* Ti6RhGa (space group F4132, cubic): r2SCAN K0 139 GPa
* TlCo3O6 (space group C2/m, monoclinic): r2SCAN average volume per atom 11 Å^3/atom
* WMoTe4 (10-12) surface (space group P-6m2, hexagonal): r2SCAN+rVV10 (remark: perhaps lowered by a distortion) surface energy per unit area 0.9 J/m^2
* alpha-ZrSi (space group Pnma): r2SCAN calculated band gap 0.0 eV [experiment: band gap 0 eV (B27, metallic, no gap)]